Calculated properties

compound & symmetry & case & method & electron-phonon resistivity at 77 K in the Ziman approximation [μΩ-cm] \\
\hline
TaMo$_{3}$ & Immm & spin-orbit: if heavy & the Boltzmann equation for a metal (r2SCAN, scaled by Ziman's formula, with PBEsol's spin-orbit correction) & 0.56 \\